DFT results

We ran rev-vdW-DF2 on the band of the bend of NH bonded to two Si (one mode per cell) at the reacting site before the step N-MoF5* + N2H4 → N-MoF4(NHNH2)* + HF (earlier: MoF6 binds at N-H and loses F as HF; one surface proton had also moved) on β-Si₃N₄(0001) covered with NH₂ (6.0 nm⁻²) and NH (6.0 nm⁻²) (cell covering 1.5 square nanometres) (remark: not checked against measurements) and found that its surface-normal component of the infrared intensity per cell is 5.2 km/mol.
We ran GGA-PBEsol on the band of the O-H stretch of OH bonded to two Al (the higher in wavenumber of 2 such; 2 modes per cell) at the reacting site before the step O-H* + Hf(MeCp)2Me(OMe) → O-Hf(MeCp)2(OMe)* + CH4 on hydroxylated α-Al2O3(0001), with 15.3 bridging OH per nm² (1.4 nm² cell) (remark: not checked against measurements; rough, from few k-points) and found that its IR intensity per cell summed over both in-plane directions is 8.9 km/mol.
When the band of the Si-H stretch of SiH bonded to three Si (one mode per cell) at the reacting site after the step Si-H* + HfI4 → Si-HfI3* + HI on Si(100)-(2×1)-H phase with all dimers doubly occupied as H–Si–Si–H (cell covering 1.2 square nanometres) is calculated with r2SCAN+rVV10 (remark: not checked against measurements; this method's intensities are noisy on Si and Ge, and weak ones by twofold or more; the product may have lower forms), the surface-normal component of the infrared intensity per cell is 5.9 km/mol.
When the band of the O-H stretch of OH bonded to Si (2 modes per cell) at the reacting site before the step O-H* + Si(nPr)Cl3 → O-Si(nPr)Cl2* + HCl on OH-terminated amorphous SiO₂ (4.1 OH nm⁻²) (cell covering 1.5 square nanometres) is calculated with GGA-PBEsol (remark: not checked against measurements; one small patch, and a learned potential made the glass; rough, from few k-points), the IR intensity per cell summed over both in-plane directions is 160 km/mol.
When the band of the O-H stretch of hydrogen-bonded OH bonded to two Hf (2 modes per cell) at the reacting site before the step O-H* + Hf(OMe)4 → O-Hf(OMe)3* + MeOH on OH-covered monoclinic HfO₂(-111) (2.3 terminal OH nm⁻², 2.3 bridging OH nm⁻²) (cell covering 1.3 square nanometres) is calculated with rev-vdW-DF2 (remark: not checked against measurements), the surface-normal component of the infrared intensity per cell is 74 km/mol.
We ran r2SCAN+rVV10 on the band of the symmetric Si-H stretch of SiH2 bonded to Ge and Si (one mode per cell) at the reacting site after the step Si2H6(g) → Si2H5* + H* (at neighbouring atoms of two dimers in one row (bare Ge and bare Ge)) on Ge(001)-2×1 surface without adsorbates (cell covering 2.6 square nanometres) (remark: not checked against measurements; this method's intensities are noisy on Si and Ge, and weak ones by twofold or more; the product may have lower forms) and found that its surface-normal component of the infrared intensity per cell is 16 km/mol.
When the band of the antisymmetric Ga-N stretch of NH bonded to three Ga (mixed with the skeletal bend at NH bonded to three Ga; one mode per cell) at the reacting site before the step H* + H* → H2(g) (at two bonded surface atoms (Ga-H and N-H)) on otherwise clean GaN(10-10) (cell covering 1.3 square nanometres) is calculated with rev-vdW-DF2 (remark: not checked against measurements; less sure, as it couples to atoms that were held), the surface-normal component of the infrared intensity per cell is 0.1 km/mol.
We ran GGA-PBEsol on the band of the wag of OH2 bonded to Al (the higher in wavenumber of 2 such; 2 modes per cell) on AlN(0001) slab with its topmost Al atoms present as 75% Al–OH and 25% Al–H₂O (cell covering 1.0 square nanometres) (remark: not checked against measurements; the slab has an unscreened polarization field; rough, from few k-points) and found that its IR intensity per cell summed over both in-plane directions is 420 km/mol.